Computed values

MACE-MPA-0+D3(BJ) (machine-learned potential) predicts that the (1 0 0) face of tetragonal ordered Ge0.5Si0.5O2 in #113 (4.4 Å thin film) has a γ_surf of 0.8 J/m^2. GGA-PBE gives the (11-20) surface of HgSiN2 in P3m1 (6.3 Å film) (remark: doubtful: the cells may differ in a second way, such as a distortion that only some of them made, so their differences needn't come from the stated change) a γ_surf of -0.4 J/m^2. PET-MAD-S 1.6 (machine-learned potential) predicts that the (0 1 0) face of monoclinic Al2B3P5 in #8 (3.4 Å thin film) has a γ_surf of 0.8 J/m^2. r2SCAN+rVV10 predicts that the (11-20) face of trigonal BaHfS3 in #156 (8.9 Å thin film) (remark: doubtful: it includes the strain energy of another functional's geometry) has a γ_surf of 0.1 J/m^2. LDA predicts that the (1 1 0) face of tetragonal CrTiCN in #123 (4.2 Å thin film) (remark: doubtful) has a γ_surf of 1.4 J/m^2. vdW-DF2 gives the (10-10) face of trigonal NiCdSn2 in #164 (3.7 Å thin film) a γ_surf of 0.5 J/m^2. GGA-PBEsol predicts that the (0001) face of rhombohedral In2O3 (4.8 Å thin film) has a γ_surf of 1.2 J/m^2. GGA-PBE predicts that the (1 0 0) face of C49 TiSi2 in #63 (5.3 Å thin film) has a γ_surf of 2.1 J/m^2.